Calculated properties

orthorhombic AsP3Pd2Sr (space group Imm2) by r²SCAN => θD from elastic constants 294.8 K
triclinic Pd10SSe (space group P-1) by PET-OMat-S (machine-learned potential) => θD from elastic constants 243.3 K
orthorhombic Sn5Sr3 (space group Cmcm) by GGA-PBEsol => θD from elastic constants 204.5 K
rhombohedral CTaTiZn (space group R3m) by GGA-PBEsol => θD from elastic constants 426.3 K
orthorhombic GeNi2SiTa2 (space group Pmc2_1) by GGA-PBEsol => θD from elastic constants 391.9 K
orthorhombic AlLiNiSc (space group Imm2) by GGA-PBEsol => θD from elastic constants 494.2 K
Ba2HgIn (space group Immm) by GGA-PBEsol => θD from elastic constants 153.1 K
orthorhombic In5P3S3 (space group Pmm2) by PET-OMat-S (machine-learned potential) => θD from elastic constants 229.6 K
tetragonal GeO4Zr (space group I4_1/amd) by GGA-PBEsol => θD from elastic constants 581.4 K
orthorhombic Ca2SiTe4 (space group Cmmm) by GGA-PBEsol => θD from elastic constants 199.8 K
orthorhombic PSb2Y3 (space group Fmmm) by GGA-PBEsol => θD from elastic constants 304.3 K
WRu2Ni2 (space group Fmm2) by r²SCAN => θD from elastic constants 410.9 K